Calculated properties

Formula	Symmetry	Functional	Spacing between the uppermost valence band and the next one of like spin [eV]
NiCm6Si2S14	P3	r2SCAN	0.00
Bi2CoO5	C2/c	r²SCAN+U	0.00
CsCr3Se3	P6_3/m	r2SCAN	0.05
Lu2FeTiO6	P-1	r²SCAN+U	1.00
Ba3CeV2O9	C2	r²SCAN+U	0.00
CeGaTe2	P2_1/m	r²SCAN+rVV10	0.00
KMn(SO4)2	C2/m	r²SCAN+U	0.41
MnP3O9	Pccn	r²SCAN+U	0.05
NaTlMnCl4	P2_1/m	r²SCAN+U+rVV10	0.02
LiPm2IrO6	P2_1/c	r2SCAN	0.00
Rb4Mn3Cl10	I4/mmm	r²SCAN+U+rVV10	0.00
CuTcF7	C2/c	r2SCAN	0.10
ZnFeGe2O6	C2/c	r²SCAN+U	0.16
NiSeO4	Cmcm	r²SCAN+U	0.16
pyrochlore Ca2Ru2O7	-	r2SCAN	0.00
LiMnIrO6	C2	r2SCAN	0.08